DFT results

Task: estimate the PBEsol result for the band of the umbrella of CH3 bonded to Hf (one mode per cell) at the reacting site after the step O-H* + Hf(MeCp)2Me(OMe) → O-Hf(MeCp)2Me* + MeOH on hydroxylated (101) face of α-cristobalite SiO2 with 4.9 OH nm⁻² present as single silanols (A_cell = 1.6 nm²) (remark: such values missed their lab check in r2SCAN+rVV10; the product may have lower forms).
Answer: harmonic wavenumber 1082 cm-1

Task: estimate the DD-r²SCAN + one-dimensional multiphonon theory with HSE06 coupling result for a defect pair of a vacant oxygen site and substitutional silicon on the hafnium site in monoclinic hafnium dioxide (3-fold Hf-coordinated O site, mean distance 2.08 Å, total magnetic moment 0 μB for q = +2 and 1 μB for q = +1) (remark: one charge is never the lowest (negative U); from an extrapolated curve; other routes probably dominate; such values missed their lab check badly, and real capture can be far faster).
Answer: direct multiphonon capture cross-section at 300 K (electron capture at charge +2) 6.1e-16 cm²

Task: estimate the RPBE on rescaled r²SCAN geometries result for a substrate-free layer, 1.27 nm thick, parallel to the (110) plane of tetragonal zirconium trialuminide (I4/mmm) (D0₂₃, 9 layers, double-sided Al termination, 300 K, conduction along [1-1-1]) (remark: not checked against measurements).
Answer: ballistic conductance per width (Fermi level shifted by -0.2 eV) 4.98 G₀/nm, ballistic conductance per width (Fermi level shifted by -0.1 eV) 5.04 G₀/nm, ballistic conductance per width (Fermi level shifted by +0.1 eV) 5.00 G₀/nm and ballistic conductance per width (Fermi level shifted by +0.2 eV) 5.17 G₀/nm

Task: estimate the r2SCAN result for TiO2 (P42/mnm) (rutile-type structure, in tension along [001], other stresses relaxed) (remark: past the first instability in r2SCAN; on a coarse k-mesh that may miss the band edges).
Answer: band gap (at r2SCAN's highest stress) 1.56 eV

Task: estimate the RPBE//rev-vdW-DF2 result for atomic H on CO-precovered Rh(211) (5.6 CO/nm²) (lateral cell area: 1.07 nm²) (remark: the same calculation in rev-vdW-DF2 missed its lab check on clean surfaces).
Answer: formation energy (against H2(g)) -0.15 eV and change in adsorption energy from the clean surface (positive if weaker) 0.28 eV

Q: What does LDA give for Al/Nb co-doped orthorhombic Pbcn HfO2 with 6.25% Al and 6.25% Nb on the cation sites (in-plane cell vectors of the polar phase's (001) plane scaled by 0% biaxial strain, own orientation of lowest energy, one special quasi-random Hf28Al2Nb2O64 cell) (remark: not checked against measurements)?
A: The energy relative to the polar Pca21 film is 105.8 meV per formula unit.

Task: estimate the r2SCAN result for Ru on the Si site at the (101) twin boundary in C54 TiSi2 (one solute atom per 0.80 nm², substituted for Si lying 2.1 Å from the boundary plane, a and c taken as the shortest and longest axes) (remark: not checked against measurements).
Answer: segregation energy from a substitutional site in bulk TiSi2 (negative if bound) -0.03 eV

Q: What does r²SCAN+rVV10 give for a single Ag adatom on monolayer h-BN under 3% of biaxial tension (remark: this method missed its lab check on barriers)?
A: The hopping diffusion barrier in the easiest direction is 0.002 eV.